First-principles data

tetragonal Be(OH)2 (P42/nmc) | r2SCAN+rVV10 | density: 2.18 g/cm³ | energy above competing phases: 122 meV/atom | cohesive energy: 4.59 eV/atom [experiment: Be(OH)2 (P212121): cohesive energy 517.98 kcal/mol (single crystal, atomization enthalpy at 298.15 K); Be(OH)2 (α): density 1.92 g/cm³]
beta-WB (Cmcm) | r2SCAN | density: 15.57 g/cm³ | energy above competing phases: 14 meV/atom | states at Fermi level: 0.37 per eV per atom [experiment: density 16 g/cm³ (β)]
tetragonal CsPt5GaPb2 (P4/mmm) | r2SCAN+rVV10 | density: 13.00 g/cm³ | cohesive energy: 4.87 eV/atom | states at Fermi level: 0.45 per eV per atom
monoclinic Pt7AuO16 (C2/m) | r2SCAN | density: 11.59 g/cm³ | energy above competing phases: 46 meV/atom | cohesive energy: 4.18 eV/atom
LiAlGeSe4 (I222) | r2SCAN+rVV10 | density: 3.96 g/cm³ | energy above competing phases: 69 meV/atom | cohesive energy: 3.66 eV/atom
LaGdAl2O6 (R32) | r2SCAN | density: 6.97 g/cm³ | energy above competing phases: 16 meV/atom | cohesive energy: 6.80 eV/atom
Cs2PdBr4 (I4/mmm) | r2SCAN+rVV10 | density: 4.03 g/cm³ | energy above competing phases: 23 meV/atom | cohesive energy: 3.07 eV/atom
Zr2Ga3Sb (Pmma) | r2SCAN | density: 7.14 g/cm³ | cohesive energy: 4.28 eV/atom | states at Fermi level: 0.357 per eV per atom